With r2SCAN+rVV10, we obtain for La$_3$RhS$_6$ (space group Pmc2$_1$, No. 26) (spin-restricted) an enthalpy of formation of -2.05 eV/atom.

With r2SCAN, we obtain for Ag2PdAl (space group P4mm) an enthalpy of formation of -0.44 eV/atom.